AlN(10-10), with one F on each top Al and one H on each top N, band of the N-H stretch of weakly hydrogen-bonded NH bonded to three Al (6 modes per cell), simulation cell of 0.9 nm²
functional: r2SCAN+rVV10
remark: rough for a hydrogen-bonded group
ν_anh (Morse estimate): 3200 cm^-1

β-Si3N4(0001) with 6.0 NH2 and 6.0 NH per nm², band of the N-H stretch of weakly hydrogen-bonded NH bonded to two Si (3 modes per cell) at the reacting site before the step N-H* + Hf(OMe)4 → N-Hf(OMe)3* + MeOH, 1.5 nm² cell
functional: r2SCAN+rVV10
remark: such values missed their lab check in r2SCAN+rVV10; rough for a hydrogen-bonded group
ν_anh (Morse estimate): 3221 cm^-1

amorphous SiO2 slab bearing 4.1 OH per square nanometer of surface, band of the O-H stretch of hydrogen-bonded OH bonded to Si (the higher in wavenumber of 2 such; one mode per cell) at the reacting site after the step O-H* + SiH3(NiPr2) → O-SiH3* + HNiPr2, simulation cell of 1.5 nm²
functional: r2SCAN+rVV10
remark: such values missed their lab check in r2SCAN+rVV10; one small patch, and a learned potential made the glass; the product may have lower forms; rough for a hydrogen-bonded group
ν_anh (Morse estimate): 3383 cm^-1

surface-hydroxylated α-Al2O3(0001) with bridge-bonded OH at an areal density of 15.3 nm⁻², band of the O-H stretch of hydrogen-bonded OH bonded to two Al and Hf (2 modes per cell) at the reacting site after the step O-H* + Hf(MeCp)2Me(OMe) → O-Hf(MeCp)2(OMe)* + CH4, simulation cell of 1.4 nm²
functional: r2SCAN+rVV10
remark: such values missed their lab check in r2SCAN+rVV10; the product may have lower forms; rough for a hydrogen-bonded group
ν_anh (Morse estimate): 3232 cm^-1